First-principles data

crystal, space group, functional, remark, energy relative to the composition-weighted average of TiPdGe and TiCoGe in their P31m forms [meV/atom]
orthorhombic Co2Ge3PdTi3, "Amm2, no. 38", DFT (LDA), doubtful: it includes the strain energy of another functional's geometry, 14.92
Ti3CoPd2Ge3, Amm2, DFT (LDA), doubtful: it includes the strain energy of another functional's geometry, 9.641